First-principles data

[DFT (r2SCAN)] TiGeO4 in I-4m2, +2% biaxial strain in the (001) plane: cell parameter a = 3.783 angstrom, lattice parameter c = 9.421 angstrom, mass density = 4.546 g cm⁻³, mean NN distance = 1.903 angstrom, shortest center-to-vertex distance in the Ti coordination polyhedron = 1.953 angstrom, longest Ti bond length in the first coordination shell = 1.985 angstrom
[DFT-PBEsol] CaBiO3 in R3, at 10 GPa: static dielectric constant ε0 = 16.4
[DFT (r2SCAN)] Zn2HfSnO6 in P21/c: highest phonon frequency at q = 0 for the cell used in the calculation = 729.8 1/cm
[PET-MAD-S 1.6+D3(BJ) (machine-learned potential)] Sn3S4Se2 in C2/m, -4.5% uniaxial strain along [010] (remark: without LO-TO splitting): highest-frequency Γ mode without LO–TO splitting = 345 1/cm
[DFT-PBEsol] ZrTaGa in Imma: formation energy = -0.34 eV atom⁻¹
[MACE-MPA-0 (machine-learned potential)] Mo6IrCu in Pm-3: longitudinal wave velocity of the polycrystalline aggregate = 5.863 km/s, aggregate shear-wave velocity VS = 2.681 km/s, Debye temperature (elastic) = 363.1 K
[hybrid DFT (HSE06)] MnGa4 in Im-3m, +2% biaxial strain in the (001) plane: volume = 18.7 Å3/atom
[rVV10] Zr4P2Se3S in Pm, -1.5% uniaxial strain along [100]: volume = 22.3 Å3/atom
[hybrid DFT (HSE06)] IrPdSi2 in Pmc21: theoretical bandgap = 0.00 eV
[DFT-PBEsol] Ge8SiC in Imm2, -1.2% biaxial strain in the (001) plane: theoretical bandgap = 0.00 eV
[EAM (force field)] Zr5Al2 in C2/m, at 6 GPa: volume = 20.8 Å3/atom
[PET-OMAD-S (machine-learned potential)] ordered Cd0.2Hg0.6Zn0.2Se in Imm2: volume = 27.3 Å3/atom